DFT results

Task: estimate the r²SCAN+rVV10 result for SiMe(OMe)3 adsorbed on α-cristobalite SiO2(101) with 4.9 single silanols per nm² (non-dissociative adsorption, θ = 0.61 nm⁻²).
Answer: net Bader charge on the adsorbate 0.07 e and vacuum level shift on adsorption -0.85 eV

Q: What does r²SCAN+rVV10 give for Mo(C$_{6}$H$_{6}$)$_{2}$ on the Co(0001) surface covered by one monolayer of H occupying fcc threefold hollows (non-dissociative adsorption, θ = 1.19 nm⁻²)?
A: The net Bader charge on the adsorbate is 0.33 e, the work function change on adsorption is -2.02 eV and the magnitude of the adsorbate's Hirshfeld spin moment is 0.37 μB.

Task: estimate the r²SCAN+rVV10 result for W(NtBu)2(NMe2)2 adsorbed on Si(100)-(2×1), with one Cl on each dimer atom (coverage 0.42 per nm², intact) (remark: the gap nearly closes, so it's sensitive to the cell and method).
Answer: net Bader charge on the adsorbate 0.02 e and vacuum level shift on adsorption -0.09 eV

Q: What does rev-vdW-DF2 give for AlFI(ads) on CoAl(110) with Al/Co termination (remark: a bond is so stretched that an adsorbate may be little more than its pieces; some starts fell apart, so it may be short-lived)?
A: The net Bader charge on the adsorbate is 0.43 e, the work function change on adsorption (one adsorbate per 0.91 nm²) is 0.17 eV and the highest harmonic wavenumber of the adsorbate is 822 cm-1.

Q: What does rev-vdW-DF2 give for B2* on the Ni-terminated δ-Ni$_{2}$Si(100) surface (axes b < a < c)?
A: The net Bader charge on the adsorbate is -1.20 e, the work function change on adsorption (one adsorbate per 1.05 nm²) is 0.01 eV and the highest harmonic wavenumber of the adsorbate is 1119 cm-1.

Task: estimate the rev-vdW-DF2 result for Mo(cyclo[CCHCHCHCHCH]) adsorbed on Mo/Si-terminated tetragonal MoSi2(110).
Answer: net Bader charge on the adsorbate -0.18 e, work function change on adsorption (one adsorbate per 1.25 nm²) -0.52 eV and highest harmonic wavenumber of the adsorbate 3112 cm-1

Q: What does rev-vdW-DF2 give for Al(CH$_{3}$)$_{2}$ClF on Al-terminated Al$_{3}$Ti(110)?
A: The net Bader charge on the adsorbate is -0.98 e, the work function change on adsorption (one adsorbate per 1.4 nm²) is 0.20 eV and the highest harmonic wavenumber of the adsorbate is 3005 cm-1.

Task: estimate the r²SCAN+rVV10 result for TiCl4 adsorbed on bare Ru(0001) (coverage 0.99 per nm², intact).
Answer: net Bader charge on the adsorbate -0.73 e and work function change on adsorption -0.30 eV

Q: What does rev-vdW-DF2 give for Ti(C$_{6}$H$_{6}$)/C54-TiSi$_{2}$(111) (Si-terminated)?
A: The net Bader charge on the adsorbate is 0.88 e, the work function change on adsorption (one adsorbate per 1.36 nm²) is -0.79 eV and the highest harmonic wavenumber of the adsorbate is 3119 cm-1.

Task: estimate the rev-vdW-DF2 result for the CH$_{2}$CCH/Ir(211) adsorption system.
Answer: net Bader charge on the adsorbate -0.33 e, work function change on adsorption (one adsorbate per 1.09 nm²) -0.43 eV and highest harmonic wavenumber of the adsorbate 3090 cm-1

Q: What does rev-vdW-DF2 give for cyclo[C(CH$_{2}$CH$_{3}$)CH$_{2}$CH$_{2}$CH$_{2}$CH$_{2}$]/CsCl-type RuSi(110) (Ru/Si termination)?
A: The net Bader charge on the adsorbate is -0.56 e, the work function change on adsorption (one adsorbate per 0.97 nm²) is -0.82 eV and the highest harmonic wavenumber of the adsorbate is 3011 cm-1.

Q: What does rev-vdW-DF2 give for COOH on Br/Mo(110) at an Br precoverage of 5.3 atoms/nm² (in-plane cell area 1.12 nm²) (remark: the layer rearranges into a higher form than its reference, and a lower one may exist)?
A: The net Bader charge on the adsorbate is -1.04 e, the work function change on adsorption is 0.00 eV and the highest harmonic wavenumber of the adsorbate is 3593 cm-1.